Simulation summary

We ran RPBE on Co diffusion along the (11-21)[1-100] symmetric tilt grain boundary in hcp Ru (remark: the same calculation in r2SCAN missed its lab check) and found that its activation energy Q for diffusion parallel to [1-100], incl. any defect formation is 3.14 eV, its activation energy Q for diffusion parallel to [11-2-6], incl. any defect formation is 3.14 eV, its activation energy in the easiest direction minus the bulk value is -1.45 eV and its activation energy of the triple product sδD_gb minus that of bulk diffusion (easiest direction) is -1.69 eV.